Simulation summary

formula	system	theory	remark	solute contribution to the specific grain boundary resistance [fΩ m²]	specific resistance [fΩ m²]	average electron reflection coefficient [%]	Landauer conductance divided by cross-sectional area [×10¹⁵ S/m²]
N at the Σ11(113)[1-10] STGB in bcc Mo	interstitial, 1.01 solute atoms per nm²	LAK + Landauer transport	the same calculation in r2SCAN missed its lab check on pure metals' clean boundaries; may not be converged	-0.039	0.871	50.6	0.5808
Mo at the (10-13)[1-210] symmetric tilt grain boundary in hcp Ru	substituting for Ru, 2.25 solute atoms per nm²	r2SCAN + Landauer transport	this method missed its lab check on pure metals' clean boundaries; may not be converged	0.049	0.368	39.3	1.067